Computed values

Compound	Space group	Case	Functional	Remark	Result	expt.
Bi4 Ti1	No. 15	-	r²SCAN-L	-	D(E) averaged from about 0.4 eV below to about 0.4 eV above E_F 0.666 states/eV per atom	-
K1 Tl1	-	(112̄0)-oriented slab, t ≈ 11 Å, outermost Tl atoms replaced with Hg	PBEsol	doubtful: the cells may differ in a second way, such as a distortion that only some of them made, so their differences needn't come from the stated change	D(E) averaged from about 0.2 eV below to about 0.2 eV above E_F 0.814 states/eV per atom	-
Ge1 P1 Ru2 Sr1	No. 107	Fe atom occupying a Ru lattice site (FeRu), substitution level 1/10	HSE06	-	ΔE_sub 2.24 eV	-
Al3 Ga4 Sr2 Zn1	No. 115	neutral Al-on-Ga antisite (AlGa) (site 1 of 3), supercell size: 30 atoms	HSE06	-	D(E) averaged from about 0.4 eV below to about 0.4 eV above E_F 0.201 states/eV per atom	-
SrCa2Te3	Immm	(001) surface, 6.8 Å film	HSE12+SOC	-	theoretical VBM–CBM gap 1.63 eV	-
Cu1 Hf4 P1	No. 124	Pd atom occupying a Cu lattice site (PdCu), substitution level 1/4	SOGGA	doubtful: it includes the strain energy of another functional's geometry	ΔE_sub -1.04 eV	-
AgGaSe2	Pna21	-	r²SCAN+SOC	doubtful: it includes the strain energy of another functional's geometry	formation energy per atom -0.54 eV per atom	AgGaSe2 (I-42d): formation enthalpy = -239.4 kJ/mol, or -0.6203 eV/atom (298 K, EMF)
Bi1 Sb1 Sc2 Te6	No. 1	Cd atom occupying a Sc lattice site (CdSc) (site 2 of 2), substitution level 1/6	r²SCAN+D3(BJ)	-	theoretical widest band gap in the vicinity of the Fermi level 0.832 eV; theoretical E_LUMO − E_HOMO 0.000 eV	-
Cu1 Eu1 Ga3	No. 107	-	PBEsol	not the ground state	formation energy per atom -0.50 eV per atom	-
Pt2 S1 Se1	No. 115	Sb atom occupying a S lattice site (SbS), substitution level 1/8	PBEsol	-	ΔE_sub 1.88 eV	-
Li1 Rh1 Se2	No. 164	(101̄0) surface plane, slab thickness = 13.0 Å	HSE06	-	VBM depth below vacuum 5.92 eV	-
Bi3 In1 Se8 Sn2	No. 12	-	r²SCAN+rVV10	-	formation energy per atom -0.48 eV per atom	-
hexagonal chromium disilicide	-	Ta atom occupying a Cr lattice site (TaCr), substitution level 1/9	WC	doubtful: it includes the strain energy of another functional's geometry	ΔE_sub 0.35 eV	-
Al4 Ga2 La1	No. 65	(1 0 0) surface plane, slab thickness = 4.2 Å	PET-OMAD-S (machine-learned potential)	-	surface energy 0.84 J/m^2	-
Ge3 Ir4 La2 Nb1	No. 115	-	r2SCAN	-	D(E) averaged from about 0.4 eV below to about 0.4 eV above E_F 0.593 states/eV per atom	-
Hf3SnO8	P2	-	OFR2	-	m_e* 1.08 m_e	-
Mg1 Te2 Zn1	No. 122	(1 1 0) surface plane, slab thickness = 15.5 Å	HSE06	-	theoretical VBM–CBM gap 2.89 eV	-
Ge3 Y2	No. 71	-	r2SCAN	-	D(E) averaged from about 0.2 eV below to about 0.2 eV above E_F 0.335 states/eV per atom	-
B1 Ga2 N2 P1	No. 44	(1 0 0) surface plane, slab thickness = 4.8 Å	HSE06	-	VBM depth below vacuum 5.77 eV	-
SnO₂ (tin dioxide)	No. 62	neutral Sn vacancy (VSn) (site 2 of 2), supercell size: 48 atoms	HSEsol	-	theoretical E_LUMO − E_HOMO 1.198 eV; net magnetic moment of the simulation cell (spin only) 4 Bohr magnetons; maximum spin magnetic moment on a single atom 0.758 Bohr magnetons	-
fcc Ir	Fm-3m	Er substituting for Ir, 1 in 27	HSE06	doubtful	net magnetic moment of the simulation cell (spin only) 2.042 Bohr magnetons	-
Ag1 Cu3 Ni1	No. 160	(112̄0) surface plane, slab thickness = 5.2 Å	EAM (force field)	-	surface energy 1.46 J/m^2	-
Be1 F3 Rb1	No. 19	neutral F vacancy (VF) (site 1 of 3), relative to the pure elements, supercell of 40 atoms	r2SCAN	-	defect formation energy 7.26 eV	-
Al3 Ce1 Pd1	No. 107	neutral Al-on-Ce antisite (AlCe), supercell size: 25 atoms	PBEsol	-	maximum spin magnetic moment on a single atom 0.273 Bohr magnetons	-